Simulation summary

compound & method & remark & energy per atom to bury the first monolayer beneath the top substrate layer [eV] \\
\hline
pseudomorphic Zn film on Fe(100) & rev-vdW-DF2 & the same calculation in r2SCAN+rVV10 missed its lab check on wetting; the program warned about an electronic state & 1.11 \\